Computed values

| Compound | Symmetry | System | Method | Peak thermoelectric power factor per relaxation time at room temperature [×10¹⁰ W/(m K² s)] | Peak thermoelectric power factor per relaxation time at 600 K [×10¹⁰ W/(m K² s)] | Peak thermoelectric power factor per relaxation time at 900 K [×10¹⁰ W/(m K² s)] |
|---|---|---|---|---|---|---|
| ordered AgSn₀.₅Ge₀.₅S₂ | No. 31 | p-type conduction | HSE06 + SOC | 24 | 51 | 69 |